Simulation summary

When vanadium oxytrifluoride (P21/c, No. 14) (+1.5% isotropic strain within the (010) plane) is calculated with PBE+D3(BJ), the orientationally averaged effective hole mass (harmonic average) is 6.438 m_e, the strain energy is 0.089 meV/atom and the average in-plane stress (tensile positive) is 0.549 GPa.
We ran PBE on Li5PS4Cl2 (Amm2, No. 38) (+0.5% isotropic strain within the (001) plane) and found that its orientationally averaged effective hole mass (harmonic average) is 1.526 m_e, its strain energy is 0.184 meV/atom and its average in-plane stress (tensile positive) is 0.320 GPa.
When In5AlP6 (P-4m2) is calculated with WC, the orientationally averaged effective hole mass (harmonic average) is 0.146 m_e.
We ran PBE+D3(BJ) on sodium orthoplumbate (P-1, No. 2) (remark: doubtful) and found that its orientationally averaged effective hole mass (harmonic average) is 1.587 m_e.
When octalithium plumbate (R-3, No. 148) (+2.25% [1-100]/[0001] shear strain) is calculated with PBEsol (remark: doubtful), the orientationally averaged effective hole mass (harmonic average) is 1.531 m_e.
When AlYN2 (P4/mmm, No. 123) is calculated with PBEsol, the orientationally averaged effective hole mass (harmonic average) is 0.223 m_e, the VRH shear modulus G is 139.9 GPa, the polycrystalline Young's modulus (Hill) is 335.6 GPa, the elastic stiffness coefficient c11 is 376.4 GPa and the elastic stiffness coefficient c12 is 76.29 GPa.
When HfZrO4 (Pmmm) is calculated with LDA, the orientationally averaged effective hole mass (harmonic average) is 1.931 m_e.
We ran PBEsol+SOC on B1 strontium telluride (+0.8% isotropic strain within the (001) plane) and found that its orientationally averaged effective hole mass (harmonic average) is 0.293 m_e.
We ran SCAN on BST50 (Pmm2, No. 25) (uniaxial strain ε = +1.6% along [001]) (remark: doubtful) and found that its orientationally averaged effective hole mass (harmonic average) is 1.231 m_e.
When Al2Ga3N5 (I-4m2, No. 119) is calculated with PBEsol, the orientationally averaged effective hole mass (harmonic average) is 0.504 m_e.
When SnGe3I8 (P-6m2, No. 187) is calculated with PBE, the orientationally averaged effective hole mass (harmonic average) is 1.151 m_e.
We ran LDA on double perovskite AgRb2SbCl6 (+1.2% isotropic strain within the (111) plane) and found that its orientationally averaged effective hole mass (harmonic average) is 0.319 m_e, its strain energy is 0.738 meV/atom and its average in-plane stress (tensile positive) is 0.391 GPa.
We ran PBEsol on TiHfLaLiO6 (F-43m, No. 216) (at 2.5 GPa) (remark: doubtful) and found that its orientationally averaged effective hole mass (harmonic average) is 1.399 m_e.
We ran PBE on Zn4CdS5 (P3m1, No. 156) (+2% isotropic strain within the (0001) plane) and found that its orientationally averaged effective hole mass (harmonic average) is 0.655 m_e.
When In2GaAlN4 (P3m1) (-0.5% biaxial strain in the (0001) plane) is calculated with LDA, the orientationally averaged effective hole mass (harmonic average) is 0.290 m_e.
We ran r2SCAN on Si2GeN4 (P21/m, No. 11) (uniaxial strain ε = +2% along [010]) and found that its orientationally averaged effective hole mass (harmonic average) is 1.066 m_e.
We ran PBEsol+D3(BJ) on Cs2Se5 (P212121, No. 19) and found that its orientationally averaged effective hole mass (harmonic average) is 2.031 m_e.
When Al2HgSiO6 (P-3m1, No. 164) is calculated with optB88-vdW (remark: doubtful: the gap is so narrow that the bands may be inverted), the orientationally averaged effective hole mass (harmonic average) is 1.420 m_e.
We ran PBEsol on Zn3Cd3STe5 (Cm, No. 8) (-0.5% isotropic strain within the (001) plane) and found that its orientationally averaged effective hole mass (harmonic average) is 0.186 m_e, its strain energy is 0.520 meV/atom and its average in-plane stress (tensile positive) is -0.453 GPa.
We ran PBEsol on Na2ClF (P4/mmm, No. 123) (remark: doubtful) and found that its orientationally averaged effective hole mass (harmonic average) is 1.893 m_e.
We ran PBEsol on polar orthorhombic zirconia (ε_biax = +2% in the (001) plane, all other strains zero) and found that its orientationally averaged effective hole mass (harmonic average) is 1.906 m_e, its strain energy is 13.36 meV/atom and its average in-plane stress (tensile positive) is 8.919 GPa.
We ran PBE on Al7GaN8 (P3m1, No. 156) (at 3 GPa) and found that its orientationally averaged effective hole mass (harmonic average) is 0.801 m_e.
We ran PBE on 8H-silicon carbide (P63mc, No. 186) (uniaxial strain ε = -0.75% along [11-20]) and found that its orientationally averaged effective hole mass (harmonic average) is 0.681 m_e, its strain energy is 0.863 meV/atom and its applied uniaxial stress (σ > 0 for tension) is -3.485 GPa. Experiment gives unstrained SiC (4H, P63mc) a hole mass of 1 m_e (density-of-states).
We ran PBE on WSnO5 (Pmn21, No. 31) (remark: doubtful) and found that its orientationally averaged effective hole mass (harmonic average) is 2.306 m_e.